First-principles data

HfZrTi2S4Se4 in C2/m, #12 by vdW-DF2 (remark: doubtful: the cell and its end members may not have kept one structure) -> E_mix (ref. ZrTiS2Se2 and HfTiS2Se2, both P2/m) 0.195 meV atom⁻¹